DFT results

ZnO (P63mc) with Sc on 2.78% of the Zn sites (1.2×10²¹ cm⁻³), periodic array of neutral dopants, at the undoped r2SCAN lattice, no spin-orbit coupling by TASK on r²SCAN geometries (remark: the same calculation in HSE06 missed its lab check) -> computed Δ(EC − EV) on doping for the host-like band edges 0.007 eV
am-InGaZnO₄ with a surface OH concentration of 6.9 per nm², surface O atom (bonded to H and Ga, and to In of the adsorbate; donating an H bond to O; 0.2 Å below the adsorbate-free surface's top heavy atom) beside intact adsorbed InEt3, coverage 0.86 per nm² by r²SCAN ΔSCF on r²SCAN+rVV10 geometries (remark: its lab check passed, but had no case like this; one small patch, and a learned potential made the glass; the surface is metastable, as it has a lower form) -> EB(O 1s) (adsorbate-free surface E_vac = 0, calibrated to one experimental line) 536.54 eV, O 1s chemical shift referenced to the substrate's own O 1s line 2.00 eV, ΔBE_initial(O 1s) vs. substrate peak 0.82 eV, O 1s final-state shift vs. the substrate line 1.18 eV
3-atom indium nucleus on the graphene surface, unreacted with the surface by DFT-PBEsol (remark: the same calculation in r2SCAN+rVV10 missed its lab check) -> energy of the heaped or upright form less the flat-lying form 0.04 eV
amorphous In-Ga-Zn oxide (In:Ga:Zn = 3:1:2), H atom (neighbours Ga at 1.59 Å (which has 3 O), In at 2.03 Å (4 O); nearest O at 2.55 and 2.80 Å) at an O vacancy holding one H (charge +1; as H on metal; the missing O was bonded to 1 In, 1 Ga and 2 Zn; nearest metals Ga at 1.7 Å, In at 2.2 Å, Zn at 2.9 Å, Zn at 3.0 Å and Zn at 3.0 Å) by DFT (r2SCAN) (remark: such values missed their lab check, which had only other elements; a learned potential made the glass; includes a lasting rearrangement of the glass) -> quadrupolar coupling C_Q(²H) 0.069 MHz, quadrupole asymmetry parameter η 0.40
gaseous SiClBr3, name: tribromochlorosilane by ωB97M-V//ωB97X-D3(BJ) (remark: not checked against measurements) -> EA (adiabatic) 1.13 eV, E(neutral) − E(anion) at the anion's equilibrium geometry 2.88 eV
e + ZrH₂Cl₂ → H + ZrHCl₂+ + 2e (dissociative ionization, gas phase) by r²SCAN-D4//ωB97X-D3(BJ) (remark: not checked against measurements) -> 0 K thermochemical threshold energy 10.51 eV
hydrogen-modified NiSi(010) (initially bare, 0.9 adsorbed H/nm², Pnma indexing with b as the smallest lattice constant), 1.13 nm² cell by r²SCAN+rVV10 (remark: from a provisional projection; the starting surface has a lower form) -> H-Si ICOHP (avg.), added H attached to 1 Si -5.93 eV, mean ICOBI per H–Si bond, added H with 1 Si neighbors 0.87
bare anatase TiO₂(101) slab, ordered monolayer of the amine C10H6F17N (R-NH2 → RNH2*, R = 1H,1H,2H,2H-perfluorodecyl), 3.45 molecules per nm², 2 per cell by optB88-vdW on rev-vdW-DF2 geometries (remark: this kind of calculation missed its lab check; such changes were mostly too negative) -> work function shift ΔΦ on coating (vacuum-level step, excluding band bending) -0.98 eV
aqueous conversion of [Cu(CN)(H2O)3] (tetrahedral, singlet, ligand bound by 1 C) to [Cu(CN)(H2O)2] (trigonal planar, singlet, ligand bound by 1 C), balanced by liquid water; ligand, in any protonation state: cyanide by ωB97M-V/SMD//B3LYP-D4 with 12 explicit outer waters and a learned potential's vibrations (remark: not checked against measurements; unsure by about 10 kJ/mol) -> ΔG°(25 °C) 9.0 kJ mol⁻¹
hydroxylated wurtzite ZnO(10-10), with 3.0 terminal OH, 3.0 bridging OH and 3.0 H2O per nm², band of the bend of OH bonded to three Zn (mixed with the wag of OH2 bonded to Zn; the lower in wavenumber of 2 such; 4 modes per cell), 1.3 nm² cell by DFT-PBEsol (remark: not checked against measurements; rough, from few k-points) -> infrared intensity per cell, sum of the two in-plane polarizations 900 km/mol
defect complex of an oxygen vacancy and an added nitrogen atom near the a-HfO₂/a-In₂O₃ heterointerface, 0.0 Å into the amorphous HfO2 from interface 1 by DFT (r2SCAN) (remark: one site in one model; includes a wider rearrangement of the stack; the same calculation in HSE06 missed its lab check) -> (+4/+3) charge transition level above the VBM of amorphous In₂O₃ 0.81 eV, (+3/-1) charge transition level above the VBM of amorphous In₂O₃ 0.98 eV
aqueous conversion of [ReOF5(H2O)] (pentagonal bipyramidal, singlet) to [ReOF5] (octahedral, singlet), balanced by liquid water by ωB97M-V/SMD//B3LYP-D4 with 12 explicit outer waters and a learned potential's vibrations (remark: not checked against measurements; unsure by about 10 kJ/mol; a species often fell apart among outer waters) -> ΔG°(25 °C) 30.0 kJ mol⁻¹
Sr₂TiO₄:La,Na (RP structure, 2 La_Sr and 2 Na_Sr per 4 f.u.), lowest arrangement found, stress-free, space group Cmm2 by DFT-PBEsol (remark: not checked against measurements) -> softest optical mode frequency at Γ (28 atoms per cell, LO-TO splitting not included) 68 cm-1, frequency of the highest zone-center optical mode (28 atoms per cell, no LO/TO splitting) 833 cm-1
a-InGaZnO (In:Ga:Zn = 3:2:1), In atom (bonded to 5 O at 2.03 to 2.36 Å), defect-free, quenched sample 2 by LAK on r²SCAN geometries (remark: such values missed their lab check, which had only other elements; a learned potential made the glass) -> indium-115 quadrupolar coupling C_Q -160 MHz
Si–H bond scission by HF₂⁻(aq) in the SiGe model cluster SiH₂(GeH₃)–H, 3 further explicit waters, etchant at 1 mol/L, associative path by LC-ωPBE-D3(BJ)/SMD//B3LYP-D4 (remark: this method missed its lab check; the change with temperature is unreliable) -> common logarithm of the transition-state theory (TST) rate per bond per second in 1 molar etchant at 80 °C 0.0
hydrogenation of hfac* by H₂O* to hfacH* and OH* on Ru(0001), Hhfac: hexafluoroacetylacetone (enol), hfac: hexafluoroacetylacetonate by harmonic transition-state theory on r²SCAN+rVV10//rev-vdW-DF2 (remark: the same calculation in rev-vdW-DF2 missed its lab check on barriers) -> log10 of the reverse reaction rate per site in s⁻¹ at unit coverages and 300 °C 11.6
pair of neutral Pt and Hg atoms in vacuum, lowest electronic state found, relative to the separate atoms by scalar-relativistic ωB97M-V (remark: not checked against measurements; lacks spin-orbit coupling, which matters here) -> pair potential V(r) at r = 1.2 Å 150.9 eV, pair potential V(r) at r = 1.3 Å 98.31 eV, pair potential V(r) at r = 1.4 Å 63.87 eV, pair potential V(r) at r = 1.5 Å 41.30 eV, pair potential V(r) at r = 1.6 Å 26.41 eV, pair potential V(r) at r = 1.8 Å 10.01 eV
gas-phase reaction Ca(Me-amd)2 + H2O → Ca(OH)(Me-amd) + HMe-amd, Me-amd: N,N'-dimethylacetamidinato by CCSD(T)//PBE0-D3(BJ) (remark: not checked against measurements) -> reaction enthalpy at 298 K 46.7 kJ mol⁻¹
surface reaction TaBr₅* + SiH₃* ⟶ TaBr₄* + SiH₃Br* on the Si-terminated TaSi₂(10-12) slab by rev-vdW-DF2 (remark: this method missed its lab check; a lower path, on which other bonds change too, may exist; the barrier may be far too high, as the path may not begin at the reactant's lowest pose; only an estimate, as no saddle converged) -> reaction barrier referenced to the separately adsorbed reactants 1.54 eV
Ruddlesden-Popper Sr2TiO4 with 2 Ca for Sr in 4 formula units, lowest arrangement found, stress-free, space group Cm by HSE06 on r²SCAN+rVV10 geometries (remark: not checked against measurements; its symmetry isn't settled) -> computed E_gap 3.5 eV
amorphous Ta2O5 with 4.7 OH per nm², reaction O-H* + Hf(NMe2)4 → O-Hf(NMe2)3* + HNMe2 (Hf(NMe2)4 = tetrakis(dimethylamido)hafnium) at a full inhibitor layer of acetylacetone (enol) (bound by Hacac + OH* → C5H7O2* + H2O; 3.1 per nm²), 1.27 nm² cell, gas at 10 Pa by transition-state theory on rev-vdW-DF2//r²SCAN+rVV10 (remark: not checked against measurements; from a constrained structure, not a true saddle; one patch of a glass that a learned potential made; the separated products may be too high; the slab has a lower form; with estimated vibrations) -> lg(r_net / s⁻¹) per site, competing pathways excluded, T = 150 °C -7.4, lg(r_net / s⁻¹) per site, competing pathways excluded, T = 250 °C -7.3, lg(r_net / s⁻¹) per site, competing pathways excluded, T = 350 °C -7.2
am-Al₂O₃ with a surface OH concentration of 7.2 per nm², N atom (in C12H31N4W; bonded to 2 C and W; accepting an H bond from O) of reacted W(NtBu)2(NMe2)2 (turned into C12H31N4W (with H from the slab, on O)), coverage 0.45 per nm² by HSE06 ΔSCF on r²SCAN+rVV10 geometries (remark: its lab check passed, but had no case like this; one small patch, and a learned potential made the glass; the surface is metastable, as it has a lower form; other products may be lower) -> EB(N 1s) (adsorbate-free surface E_vac = 0, calibrated to one experimental line) 403.52 eV
a-InGaZnO (In:Ga:Zn = 2:1:1), O atom (bonded to 3 In; 3.69 Å from the defect) at interstitial H (charge -1; as H on metal; nearest metals Ga at 1.9 Å, In at 2.0 Å, Zn at 2.5 Å, In at 3.0 Å and In at 3.1 Å) by DFT (r2SCAN) (remark: such values missed their lab check; a learned potential made the glass; usually not the lowest form at this charge) -> ¹⁷O quadrupole coupling C_Q (eQV_zz/h) 4.68 MHz, quadrupole asymmetry parameter η 0.75
GaCl₃ adsorbed on monolayer MoS₂ (freestanding), coverage 0.72 per nm², intact by RPBE-D3//r²SCAN+rVV10 (remark: not checked against measurements; counts from the monomer, though the vapour can be largely dimers) -> adsorption energy (negative if bound) -0.69 eV
gas-phase dissociative ionization e⁻ + BMe2(OH2) → BMe(OH2) + CH3⁺ + 2 e⁻ by CCSD(T)//ωB97X-D3(BJ) (remark: not checked against measurements; a ligand is only loosely held, with no true bond) -> 0 K thermochemical threshold energy 12.88 eV
clean GaSb(110), reaction Mg (adatom) + Ga (top layer) → Mg (top layer) + Ga (adatom) (an adatom's exchange into the top layer), 1.58 nm² cell by RPBE//r²SCAN+rVV10 (remark: not checked against measurements) -> E_act 0.60 eV, ΔE‡_rev 0.42 eV, overall energy barrier (largest rise from any state to a later one) 0.63 eV
the reaction Ta(NH2)F4* → Ta(NH2)F3* + F* on N-terminated ε-TaN(10-11) by harmonic transition-state theory on r²SCAN+rVV10//rev-vdW-DF2 (remark: the same calculation in rev-vdW-DF2 missed its lab check on barriers) -> log10 k_fwd (s⁻¹) at 200 °C 9.6, log10 k_fwd (s⁻¹) at 300 °C 10.2, log10 k_fwd (s⁻¹) at 400 °C 10.6, log10 of the reverse reaction rate per site in s⁻¹ at unit coverages and 300 °C 0.8
NH₂/NH-terminated β-Si₃N₄(0001) (6.0 NH₂/nm², 6.0 NH/nm²), etch step (*N)2(*NH)SiBr + H2O(g) → (*N)2SiBr(OH)···*NH2 (H2O adding across the Si-N back bond (to *NH)), 1.50 nm² cell by HSE06-D3(BJ)//r²SCAN+rVV10 -> computed electronic gap of the starting thin slab model, counting surface states 4.42 eV, highest occupied level of the slab relative to the vacuum level before reaction -5.16 eV, vacuum-referenced lowest unoccupied eigenvalue of the slab prior to the step -0.74 eV, computed HOMO–LUMO gap of the thin slab at the transition state, including surface states 4.36 eV
tetragonal (P42/nmc) phase of ZrO₂ with cation-site Sc on 3.12% of cation sites and anion-site Cl on 1.56% of anion sites, stress-free, one quasi-random Zr31ScO63Cl cell by r²SCAN+rVV10 (remark: not checked against measurements) -> average high-frequency dielectric constant ε∞ 5.07
CuCl2(001), reaction Cu(CH3)* + Cl* → Cu vacancy + CuCl(CH3)(g) at a top Cu atom (originally bonded to 4 Cl), 1.67 nm² cell by RPBE//r²SCAN+rVV10 (remark: not checked against measurements; a lower magnetic state may exist; a state may be metastable; an electron also moves, which the equation doesn't show; its electronic state is in doubt) -> etch product desorption energy 1.36 eV
intermediate in the aqueous cleavage of the P-O bond of PO(OH)2-OSi(OH)3 (a cluster model of phosphosilicate glass) by HF2⁻, 3 further explicit waters, etchant at 1 mol/L, associative path; at this point: adduct by B3LYP-D4/C-PCM -> d(P–O) for the bond to the leaving group 1.680 Å, interatomic distance between P and F in the new bond 1.772 Å, ∠(new ligand–central atom–leaving group) 171 °
pair of neutral Kr and Sn atoms in vacuum, lowest electronic state found, classical scattering by the repulsive part of the potential, Kr striking Sn at rest, by laboratory energy by scalar-relativistic r²SCAN (remark: not checked against measurements) -> nuclear stopping cross section per target atom at a projectile energy of 171 eV 433 eV Å², nuclear stopping cross section per target atom at a projectile energy of 512 eV 798 eV Å², nuclear stopping cross section per target atom at a projectile energy of 1706 eV 1480 eV Å², nuclear stopping cross section per target atom at a projectile energy of 5118 eV 2310 eV Å²